Simulation summary

crystal  space group  case  method  mean outward NN displacement Δr around the defect [Å]  maximum host-atom displacement [Å]
Hf$_2$TiVO$_8$  Cmm2  neutral vanadium on the Hf site (site 2 of 2), 24-atom supercell  PBEsol  -0.094  0.150
ordered In$_{0.75}$Ga$_{0.25}$Se$_{0.75}$S$_{0.25}$  P3m1  neutral In on the Se site (InSe) (site 1 of 3), 32-atom supercell  PBE+D3(BJ)  -0.099  0.103
β-RuP$_4$  -  neutral Ru on the P site (RuP) (site 1 of 6), 30-atom supercell  PBEsol  0.013  0.267
Ge2SiN4  Pm  neutral N vacancy (site 5 of 8), 28-atom cell  PBEsol  0.141  0.825
orthorhombic InS  -  neutral vacancy on the In sublattice (VIn), 32-atom supercell  PBEsol  0.209  0.479
ordered Al$_{0.5}$In$_{0.5}$GaS$_3$  R3  neutral vacancy on the S sublattice (VS) (site 2 of 2), 30-atom supercell  LDA  -0.059  1.003
TiSiC$_2$  P3m1  neutral C on the Si site (CSi), 36-atom supercell  PBEsol  -0.244  0.275
KMo3Se3  P63/m  neutral Mo vacancy, 28-atom cell  r2SCAN  -0.032  0.298
ordered Cd$_{0.5}$Zn$_{0.5}$WO$_4$  P2  neutral vacancy on the W sublattice (VW) (4-fold site), 24-atom supercell  PBEsol  -0.192  1.209
Au4Ga7Al  Amm2  neutral Ga vacancy (site 2 of 5), 24-atom cell  PBEsol  0.005  0.109
ordered LaMg$_{0.75}$Zn$_{0.25}$  Im-3m  neutral vacancy on the La sublattice (VLa), 32-atom supercell  r2SCAN  -0.113  0.201
GeBiSb3Te7  P3m1  neutral Sb-on-Te antisite (site 4 of 7), 36-atom cell  rev-vdW-DF2  -0.079  0.087
ordered Hg$_{0.25}$Zn$_{0.75}$S$_{0.75}$Se$_{0.25}$  P3m1  neutral S on the Se site (SSe), 32-atom supercell  PBEsol  -0.081  0.101
brucite-type H$_2$CdO$_2$  -  neutral vacancy on the Cd sublattice (VCd), (0001) biaxial strain ε = -1.6% (indexed on the ordered crystal's axes), 45 atoms per cell  PBE+D3(BJ)  0.189  1.500
HfTi2NbN4  P3m1  neutral Hf-on-Ti antisite (site 2 of 2), 32-atom cell  PBE  0.038  0.040
MgCuAl4O8  F-43m  neutral O vacancy (next to 3 Al and 1 Cu), 28-atom cell  PBEsol  0.145  0.188